Simulation summary

Within r2SCAN, TiCo2Al5 (space group I4/mmm) is found to have a theoretical density of 4.62 g/cm3, an energy relative to competing phases of 18 meV atom⁻¹, an E_coh per atom of 4.48 eV per atom and a DOS(E_F) of 0.47 per eV per atom.